Calculated properties

single Ge atom adsorbed on Rh(111) by r2SCAN+rVV10 (remark: this method missed its lab check on barriers; the slab's magnetism may be an artefact) => hopping diffusion barrier E_hop along the lowest-barrier direction 0.230 eV
hexagonal GeO₂, point defect Al_Ge, charge 0, spin 1/2, about C1 symmetry, nucleus: Ge with 4 O at 1.72 to 1.75 Å, 3.97 Å from the atom with the most spin by DD-PBE0 on HSE06 geometries (remark: HSE06, which gave the structure, may spread the hole too far) => germanium-73 quadrupole coupling constant (QCC) 18.4 MHz, spin-up minus spin-down electron count in the atom's Voronoi cell -0.001 electrons
insertion TaI₅(g) + GeH₂(g) → Ta(GeH₂I)I₄(g) by ωB97X-D3(BJ) (remark: the bond is only partly broken in the product) => reaction entropy ΔS_r (298 K, 1 bar) -163.5 J/(mol K), ZPE contribution to the enthalpy of reaction 14.5 kJ mol⁻¹
Ga₂O₃ (amorphous), one Ar atom, saddle-point configuration at one amorphous cell's bottleneck, nearest atom 1.81 Å from the bottleneck center in the gas-free matrix, minimum penetrant–matrix distance Ar–O 2.50 Å by r2SCAN+rVV10 (remark: a learned potential made the glass; bonds of the glass change; what the saddle joins is unconfirmed; a lower path may be missing; the top is approximate, as no saddle converged) => atoms-in-molecules (AIM) charge on argon -0.03 e, maximum atomic displacement of the glass 0.95 Å, strain energy of the glass network 3.35 eV, deformation energy E_def remaining after guest removal 0.30 eV